Simulation summary

amorphous InGaZnO4 (cooled at 270 K/ps), O atom (bonded to 1 In, 1 Ga and 1 Zn; 2.57 Å from the defect) at an O vacancy holding one H (charge -1; as H on metal; the missing O was bonded to 2 In, 1 Ga and 1 Zn; nearest metals Ga at 1.8 Å, Zn at 1.9 Å, In at 2.3 Å, In at 3.5 Å and In at 3.6 Å) / HSE06 on r²SCAN geometries (remark: such values missed their lab check; a learned potential made the glass; metals trap two of the electrons, and in HSE06 such forms are almost never as stable as charge +1; includes a lasting rearrangement of the glass) / quadrupole coupling C_Q of ¹⁷O: 5.23 MHz
Y,Ce-codoped polar orthorhombic (Pca2_1) HfO₂ with Y on 12.5% and Ce on 6.25% of the cation sites and compensating vacancies on 3.12% of the O sites, stress-free, one quasi-random Hf26Y4Ce2O62 cell / r²SCAN+rVV10 (remark: the polar phase is strongly distorted) / mean Bader charge of Y: 2.25 e / mean Bader charge of Hf: 2.73 e / mean Bader charge of Ce: 2.40 e / mean Bader charge of O: -1.37 e
aqueous cleavage of the In-O bond of [In(OH)3-OSi(OH)3]⁻ (a cluster model of a silicate of In) by H2O2 (keeping its O-O bond), 3 further explicit waters, etchant at 1 mol/L, a path on which the metal first binds the new group / ωB97M-V/SMD//B3LYP-D4 (remark: this method missed its lab check; includes the metal's uptake of water; the metal may hold too few waters; forms with a further bridge, which can be much lower, were left out) / Gibbs energy of the reactant complex relative to the separated reactants (25 °C): -5.4 kJ/mol / Gibbs energy of the first transition state relative to the separated reactants (In-O forms, 25 °C): 4.0 kJ/mol / Gibbs energy of the first intermediate relative to the separated reactants (with the bond whole and a new group other than water on the metal, 25 °C): 1.1 kJ/mol / Gibbs energy of the second transition state relative to the separated reactants (2 H transfers, 25 °C): 33.2 kJ/mol / Gibbs energy of the second intermediate relative to the separated reactants (with the bond whole and a new group other than water on the metal, 25 °C): 22.3 kJ/mol / Gibbs energy of the third transition state relative to the separated reactants (In-O breaks, 25 °C): 28.3 kJ/mol
Co at the Σ7 (321)[-111] symmetric tilt grain boundary in fcc Cu, one solute atom per 0.96 nm² / PBEsol (remark: only its sign in r2SCAN was checked against measurements) / Rice-Wang change in the work of separation per solute atom (negative if embrittling) (solute at its most stable site on either fracture surface): -0.04 eV
the gas-phase dissociation Zr(tBu)Cl3⁺ → Zr(tBu)Cl2 + Cl⁺ / ωB97M-V//ωB97X-D3(BJ) (remark: not checked against measurements) / dissociation energy at 0 K: 9.90 eV
dissociation of adsorbed CH₃C(CH₂)N into adsorbed CH₃CCH₂ and adsorbed N on the N-terminated (101̄1) surface of ε-TaN / rev-vdW-DF2 (remark: not checked against measurements) / reaction energy (each species adsorbed separately): -0.13 eV
carbon interstitial (C_i) in the vicinity of the SiO₂–4H-SiC(112̄0) interface, 2.2 Å into the amorphous SiO2 from interface 1, bonded to 1 O + 1 Si at charge +2, bonded to 1 O + 2 Si at charge -2 / TASK (remark: one site in one model; shallow levels aren't counted; includes a wider rearrangement of the stack) / stable charge with the Fermi level at the VBM of 4H-SiC: 1 e / stable charge with the Fermi level at the CBM of 4H-SiC: 0.00 e
gas-phase reaction Al(CH₃)₂Cl + CH₃OH → Al(CH₃O)(CH₃)₂ + HCl / collision-limit rate theory on r²SCAN-D4//ωB97X-D3(BJ) (remark: the same calculation in ωB97M-V missed its lab check on rates; no saddle was found, and the real rate may be far lower) / log10 of an upper bound on the rate constant in cm³ molecule⁻¹ s⁻¹ (100 °C, high-pressure limit): -14.2 / log10 of an upper bound on the rate constant in cm³ molecule⁻¹ s⁻¹ (200 °C, high-pressure limit): -13.3 / log10 of an upper bound on the rate constant in cm³ molecule⁻¹ s⁻¹ (300 °C, high-pressure limit): -12.8 / log10 of an upper bound on the rate constant in cm³ molecule⁻¹ s⁻¹ (400 °C, high-pressure limit): -12.3
4H-SiC, Ga_C, 4H polytype, hexagonal (h) C site, charge -1, no free-carrier scattering, 1e20 defects/cm³, 300 K, relaxation-time approximation / HSE06 (partly with r²SCAN force constants) + T-matrix and Boltzmann transport (remark: the same calculation in r2SCAN missed its lab check on dopants that give free carriers; the defect's scattering is probably a little low) / phonon frequency (below which 50% of the heat is carried): 2.4 THz / phonon mean free path (below which 50% of the heat is carried): 1700 nm
tetragonal (P42/nmc) HfO2 with Ta on 6.25% of the cation sites and N on 3.12% of the anion sites, stress-free, one quasi-random Hf30Ta2O62N2 cell / PBEsol (remark: the same calculation in r2SCAN+rVV10 missed its lab check; the tetragonal cell is distorted, and is tetragonal only on average) / mean static permittivity (at fixed strain): 32.8 / lowest principal static permittivity (at fixed strain): 19.4 / middle principal static permittivity (at fixed strain): 28.7 / highest principal static permittivity (at fixed strain): 50.4
wurtzite GaN [P6₃mc, hexagonal], Mn_Ga–Hᵢ complex, charge +1, Cs symmetry, atom: the defect's H, with 1 N and 1 Mn as neighbours / r2SCAN / single-atom (Einstein) wavenumber (stiffest axis, with all other atoms held): 3315 cm-1 / single-atom (Einstein) wavenumber (middle axis, with all other atoms held): 696 cm-1 / single-atom (Einstein) wavenumber (softest axis, with all other atoms held): 663 cm-1
cubic CoSi [P2₁3, cubic], Si_Co-V_Co pair / r²SCAN + transition-state theory with r²SCAN vibrations (remark: this method missed its lab check on diffusion in compounds) / log10 of the defect's own diffusion coefficient in cm²/s at 300 °C: -31.0
HfF₄ adsorbed on the clean TiN(100) surface, coverage 0.86 per nm², intact / rev-vdW-DF2 (remark: the same calculation in r2SCAN+rVV10 missed its lab check) / adsorption energy (negative if bound): -2.48 eV
adsorbate-free Si(001)-(2x1), band of the antisymmetric Si-Cl stretch of Cl bonded to Si (2 modes per cell) at the reacting site after the step SiHCl3(g) → SiCl3* + H* (at the two atoms of one dimer (bare Si and bare Si)), 2.4 nm² cell / r²SCAN+rVV10 (remark: the product may have lower forms) / harmonic wavenumber (intensity-weighted mean): 563 cm-1 / harmonic wavenumber with D in place of H: 563 cm-1
densified non-crystalline SiO₂, one CH4 molecule, at one cell's lowest site, centred 2.68 Å from the nearest atom of the undisturbed glass, closest contact H to O 2.35 Å, at rest / r²SCAN+rVV10 (remark: the glass is a bond-switching model) / harmonic wavenumber of the guest with the glass held still (highest mode): 3200 cm-1 / harmonic wavenumber of the guest with the glass held still (2nd highest mode): 3180 cm-1 / harmonic wavenumber of the guest with the glass held still (3rd highest mode): 3160 cm-1 / harmonic wavenumber of the guest with the glass held still (4th highest mode): 3050 cm-1 / harmonic wavenumber of the guest with the glass held still (5th highest mode): 1560 cm-1 / harmonic wavenumber of the guest with the glass held still (6th highest mode): 1550 cm-1
beta-Si₃N₄, P_Si–P_Si complex, charge -1, spin 1/2, about C1 symmetry, nucleus: N with 2 Si at 1.73 Å and 1 P at 1.76 Å, 1.76 Å from the atom with the most spin / r²SCAN on HSE06 geometries (remark: this charge is never the stable one; in a test radical the isotropic part was over 25% off the all-electron value) / isotropic ¹⁴N hyperfine coupling a: 3.44 MHz / axial ¹⁴N hyperfine coupling b (A∥ = a + 2b): 2.70 MHz
gas-phase reaction MoBr5 → MoBr4 + Br / a collision-limit estimate on PBE0-D3(BJ) (remark: not checked against measurements) / log10 of an upper bound on the high-pressure rate constant in s⁻¹ (200 °C): 2.5 / log10 of an upper bound on the high-pressure rate constant in s⁻¹ (300 °C): 4.8 / log10 of an upper bound on the high-pressure rate constant in s⁻¹ (400 °C): 6.3
uncovered (110) face of molybdenum, C atom (in C5MoO5; bonded to O and Mo; one of 2 alike) of the adsorbed product of the step Mo(CO)6 → Mo(CO)5* + CO*, coverage 0.89 per nm² / PBEsol ΔSCF on r²SCAN+rVV10 geometries (remark: its lab check passed, but had no case like this; the product may have lower forms) / core-level C 1s binding energy (from the Fermi level, calibrated to one measured line): 285.80 eV
monoclinic ZrO₂, As_O, charge 0, spin 1/2, on the O site with 3 Zr at a mean 2.09 Å, about C1 symmetry, nucleus: Zr with 6 O at 2.07 to 2.29 Å and 1 As at 2.53 Å, 2.53 Å from the atom with the most spin / DD-PBE0 on HSE06 geometries (remark: this charge is never the stable one) / quadrupole coupling eQVzz/h of ⁹¹Zr: 34.6 MHz / net spin on the atom (in its Voronoi cell): 0.076 electrons
aqueous-phase conversion of H₃PO₄ and Si(OH)₃(OHf(OH)₃) to Si(OH)₃(OP(O)(OH)₂) and Hf(OH)₄, undissociated molecules at 1 mol/L in pure water, no explicit solvent / ωB97M-V/C-PCM//B3LYP-D4 (remark: checked against only a few measurements) / Gibbs energy of reaction at 25 °C: 21.1 kJ/mol
F⁻-mediated splitting of SiF₃-OSiH₃ (SiO₂ model cluster) at its Si–O bond under aqueous conditions, 3 further explicit waters, etchant at 1 mol/L, associative path / B3LYP-D4/C-PCM (remark: this method missed its lab check; rough, as its top isn't a saddle) / Gibbs energy rise at 25 °C (between the two points that set ωB97M-V's barrier): 43.2 kJ/mol
supported Ir_2 cluster on a single layer of WS₂ / r²SCAN+rVV10 (remark: this method missed its lab check; reactions weren't searched for, so a lower one may exist) / energy of a form that breaks surface bonds, relative to the lowest intact form: -2.17 eV
N on O's site in amorphous In-Ga-Zn oxide (In:Ga:Zn = 2:3:1), at an O site originally bonded to Ga at 1.95 Å, Ga at 2.12 Å, In at 2.13 Å, In at 2.30 Å / r2SCAN (remark: a learned potential made the glass; not checked against measurements, and a related check on crystals missed; a single hole may be bound too weakly; one site in one model) / effective correlation energy U: -0.31 eV
gaseous Rh(CO)(N2), name: carbonyl(dinitrogen)rhodium / ωB97M-V without VV10//ωB97X-D3(BJ) (remark: not checked against measurements) / mean static electronic polarizability: 11.0 Å³